DFT results

1. Cu2O(100) with 5.6 bridging OH/nm² (model of native copper oxide), pentakis(dimethylamido)tantalum adsorbed, simulation cell cross-section 1.43 nm²: r²SCAN+rVV10 d(H_ads–Cu_surf), shortest 2.54 angstrom, total Bader charge of the adsorbed molecule -0.01 e